[SCAN] WS₃ (tungsten trisulfide) (space group No. 221), under 4 GPa: electronic density of states near the Fermi level (within about 0.2 eV) = 0.566 states/eV per atom, avg. Fermi velocity v_F = 5.844 10⁵ m/s